Calculated properties

cesium rubidium tin iodide (CsRbSnI6) (P4/nmm, no. 129)
functional: DFT (LDA)
formation energy: -1.3 eV atom⁻¹

AuCu3 (Pmm2)
functional: DFT-r2SCAN
formation energy: 0.0 eV atom⁻¹
measured: AuCu3 (phase not stated): formation enthalpy = -6.84 kcal/mol (298.15 K)

cadmium tin mercury telluride (Cd2SnHg3Te6) (Cm, no. 8)
functional: PET-OMAD-S (machine-learned potential)
formation energy: -0.2 eV atom⁻¹

C6H6Br2As2O (P-1, no. 2)
functional: rVV10
formation energy: -0.1 eV atom⁻¹

Ta-Pt compound TaPt8 (I4/mmm, no. 139)
functional: BEEF-vdW
formation energy: -0.4 eV atom⁻¹

Mg2Cd5STe6 (Cm)
functional: PET-MAD-S 1.6 (machine-learned potential)
formation energy: -0.8 eV atom⁻¹

Bi1 Cu2 La1 O2 Se2 (Cmm2, no. 35)
functional: SevenNet-0 (machine-learned potential)
formation energy: -1.4 eV atom⁻¹

C1 Pb2 Sc4 (I4/mmm, no. 139)
functional: DFT (LDA)
formation energy: -0.7 eV atom⁻¹

MgZrPd2 (Cmmm)
functional: mBEEF
remark: doubtful: it includes the strain energy of another functional's geometry
formation energy: -0.8 eV atom⁻¹

rubidium potassium barium phosphide (RbKBa2P2) (P-4m2, no. 115)
functional: DFT-r2SCAN
formation energy: -0.8 eV atom⁻¹

zinc copper oxide (Zn7CuO8) (P4/mmm, no. 123)
functional: DFT-PBEsol
formation energy: -1.2 eV atom⁻¹

Zr-Ni compound Zr2Ni3 (Cmce, no. 64)
functional: r²SCAN+rVV10
formation energy: -0.4 eV atom⁻¹

Ce-Pt-Al compound CePt2Al2 (P4/nmm, no. 129)
functional: DFT-r2SCAN
remark: doubtful
formation energy: -1.2 eV atom⁻¹

Ir3Al3Si (R-3m)
functional: DFT-PBEsol
formation energy: -0.7 eV atom⁻¹

bismuth thallium fluoride (BiTlF6) (R-3, no. 148)
functional: DFT (LDA)
remark: doubtful: it includes the strain energy of another functional's geometry
formation energy: -2.2 eV atom⁻¹

titanium gallium nitride (Ti6GaN) (R-3, no. 148)
functional: DFT-r2SCAN
formation energy: -0.7 eV atom⁻¹

hafnium manganese sulfide (Hf2MnS4) (C2/m, no. 12)
functional: r²SCAN-L
remark: doubtful: it includes the strain energy of another functional's geometry
formation energy: -1.5 eV atom⁻¹

Al1 B1 Cu2 O4 (I-4, no. 82)
functional: DFT-PBEsol
formation energy: -1.7 eV atom⁻¹

hafnium tantalum germanide (Hf2TaGe6) (C222, no. 21)
functional: MACE-MPA-0 (machine-learned potential)
formation energy: -0.4 eV atom⁻¹

Ir1 Mo3 Pt1 Ti1 W2 (Pm, no. 6)
functional: r²SCAN+SOC
remark: doubtful: it includes the strain energy of another functional's geometry
formation energy: -0.2 eV atom⁻¹

Pd4NiCuSn2 (Pmmm)
functional: optB88-vdW
remark: doubtful: it includes the strain energy of another functional's geometry
formation energy: -0.3 eV atom⁻¹

rubidium tantalum niobium oxide (Rb2TaNbO6) (Imm2, no. 44)
functional: AM05
remark: doubtful: it includes the strain energy of another functional's geometry
formation energy: -2.6 eV atom⁻¹

nickel copper chloride (NiCuCl6) (R-3, no. 148)
functional: SevenNet-0 (machine-learned potential)
formation energy: -0.3 eV atom⁻¹

Ni-Pt-Ag compound NiPtAg12 (P-1, no. 2)
functional: PET-OMat-S (machine-learned potential)
formation energy: 0.0 eV atom⁻¹

nickel selenide (Ni2Se3) (R-3, no. 148)
functional: DFT (LDA)
remark: doubtful: it includes the strain energy of another functional's geometry
formation energy: -0.3 eV atom⁻¹

ordered NiS0.5Se0.5 (P-4m2, no. 115)
functional: RPA@r²SCAN
formation energy: -0.3 eV atom⁻¹

Co1 I1 Mg1 P1 (Pmm2, no. 25)
functional: DFT-r2SCAN
formation energy: -0.4 eV atom⁻¹

CaCu (P63/mmc)
functional: SevenNet-l3i5 (machine-learned potential)
formation energy: -0.1 eV atom⁻¹

Ir-In compound Ir7In (Fm-3m, no. 225)
functional: PET-OMAD-S (machine-learned potential)
formation energy: 0.0 eV atom⁻¹

TaZr2C (Cmmm)
functional: PET-OMat-S (machine-learned potential)
formation energy: -0.3 eV atom⁻¹

Al2 As3 In3 N2 (Imm2, no. 44)
functional: PET-MAD-S 1.6+D3(BJ) (machine-learned potential)
formation energy: -0.3 eV atom⁻¹

Rh7Li (Fm-3m)
functional: DFT-r2SCAN
formation energy: -0.1 eV atom⁻¹